We ran r2SCAN+D3(BJ) on orthorhombic Mg3O8Sn5 in Cmm2 and found that its volume is 17.2 Å³/atom.